{"compound": "monoclinic Sr2P2S6", "space_group": "P2_1/c", "system": "element: P", "method": "an NMR calculation (GIPAW in PBEsol, calibrated on measured shifts)", "average NMR chemical shift of phosphorus-31 [ppm]": 109}